With r²SCAN+rVV10, we obtain for the ligand transfer F* + CH3COCl → Cl* + CH3COF, which hands Cl to a top Li atom (originally bonded to 5 F) on (100) surface of LiF (lateral cell area of 1.18 nm²) a length of the Cl–Li bond formed in the reaction, in the product geometry of 2.37 Å.